Simulation summary

compound	symmetry	method	computed band gap [eV]
Os<sub>2</sub>Y<sub>4</sub>N	No. 227	r2SCAN	0.0
SrSnSi5N8	Pmn21	HSE06	3.3
HfMg<sub>2</sub>Li<sub>2</sub>O<sub>5</sub>	No. 12	r2SCAN	5.2
PtMg<sub>7</sub>Cu<sub>16</sub>Si<sub>8</sub>Se<sub>24</sub>S<sub>8</sub>	No. 8	r2SCANh	0.8
Mg<sub>3</sub>AsN	No. 140	HSE06	2.2
SrTi(BO3)2	R-3	r2SCAN+rVV10	3.5
Na4Mg2Al20O33F2	R-3m	HSE06	5.2
InAg<sub>3</sub>F<sub>6</sub>	No. 146	HSE06	2.6